DFT results

We ran vdW-DF-cx on a (100)-oriented CaInO₂Cl surface in C2/m, no. 12 (21.6 Å film) (remark: doubtful: it includes the strain energy of another functional's geometry) and found that its specific surface energy is 0.87 J/m^2.
When the (001) surface of Ni5SnAs2 in Immm (5.6 Å film) is calculated with PET-OMat-S (machine-learned potential), the specific surface energy is 1.12 J/m^2.
We ran WC on a (001)-oriented surface of lanthanum nickel silicide (La₂Ni₃Si₂) in C2/m, no. 12 (11.9 Å film) (remark: doubtful: it includes the strain energy of another functional's geometry) and found that its specific surface energy is 1.78 J/m^2.
We ran PBEsol on the (110) surface of La4YGa5 in P4/mmm (5.2 Å film) and found that its specific surface energy is 0.94 J/m^2.
When a (101)-oriented intermetallic NbV₅W₄ surface in P4/mmm, no. 123 (12.0 Å film) is calculated with N12 (remark: doubtful: it includes the strain energy of another functional's geometry), the specific surface energy is 3.34 J/m^2.
We ran HSE06 on a (101̄0)-oriented intermetallic ScNi₃Ga₂ surface in P6₃/mmc, no. 194 (7.0 Å film) (remark: doubtful: it includes the strain energy of another functional's geometry) and found that its specific surface energy is 2.02 J/m^2.
When a (311)-oriented surface of nickel boride (Ni₂B) in Fm3̄m, no. 225 (8.7 Å film) is calculated with PET-OMat-S (machine-learned potential), the specific surface energy is 2.47 J/m^2.
When a (001)-oriented BaNCOI surface in Pnma, no. 62 (11.8 Å film) is calculated with TM (remark: doubtful: it includes the strain energy of another functional's geometry), the specific surface energy is 0.38 J/m^2.
When a (110)-oriented intermetallic HfTiMoCu surface in P4mm, no. 99 (9.1 Å film) is calculated with PBEsol, the specific surface energy is 2.17 J/m^2.
We ran r2SCAN on a (112̄0)-oriented surface of hafnium titanium molybdenum nitride (HfTi₂MoN₄) in P3̄m1, no. 164 (7.3 Å film) and found that its specific surface energy is 2.32 J/m^2.
We ran LDA on the (010) surface of La3Al3Si in Imm2 (6.6 Å film) (remark: doubtful: it includes the strain energy of another functional's geometry) and found that its specific surface energy is 1.23 J/m^2.
When a (010)-oriented surface of silver cadmium bismuth oxide (Ag₃Cd₂BiO₆) in C2/m, no. 12 (5.1 Å film) is calculated with WC, the specific surface energy is 0.66 J/m^2.
We ran PBEsol on the (010) surface of MgSnO2 in Ama2 (9.3 Å film) and found that its specific surface energy is 0.86 J/m^2.
We ran r2SCAN on a (100)-oriented Fr₂HgF₂Cl₂ surface in I4/mmm, no. 139 (12.4 Å film) and found that its specific surface energy is 0.22 J/m^2.
When a (001)-oriented intermetallic Mg₂Sc₂Zr surface in I4/mmm, no. 139 (11.0 Å film) is calculated with HSE06 (remark: doubtful: it includes the strain energy of another functional's geometry), the specific surface energy is 0.75 J/m^2.
When a (112̄0)-oriented surface of cesium yttrium thallium selenide (CsY₂TlSe₄) in P6̄m2, no. 187 (10.3 Å film) is calculated with SevenNet-l3i5 (machine-learned potential), the specific surface energy is 0.46 J/m^2.